With rev-vdW-DF2, we obtain for loss of one Cl from SiCl₂OC(CH₃)(CHC(CH₃)(O))* to form SiClOC(CH₃)(CHC(CH₃)(O))* and Cl* on Si-terminated NiSi₂(111) a Si-Cl separation at the saddle point for the dissociating bond of 2.42 Å, a ν_imag of the transition state (magnitude, slab frozen) of 48 cm⁻¹, a net atomic Bader charges summed over the adsorbate in the transition state of -1.64 e and a zero-point energy contribution to the forward activation barrier of -0.02 eV.
Calculations on *SiCl₂N(CH₃)₂ → *SiClN(CH₃)₂ + *Cl on CoSi₂(111) (Si-terminated) with rev-vdW-DF2 yield a Si-Cl separation at the saddle point for the dissociating bond of 2.95 Å, a ν_imag of the transition state (magnitude, slab frozen) of 81 cm⁻¹, a net atomic Bader charges summed over the adsorbate in the transition state of -0.56 e and a zero-point energy contribution to the forward activation barrier of -0.04 eV.
Calculations on the dissociation of SiCl₃I* into SiCl₂I* and Cl* on Si-terminated hexagonal MoSi₂(101̄1) with rev-vdW-DF2 (remark: the surface itself rearranges) yield a Si-Cl separation at the saddle point for the dissociating bond of 2.35 Å, a ν_imag of the transition state (magnitude, slab frozen) of 82 cm⁻¹, a net atomic Bader charges summed over the adsorbate in the transition state of -0.41 e and a zero-point energy contribution to the forward activation barrier of -0.03 eV.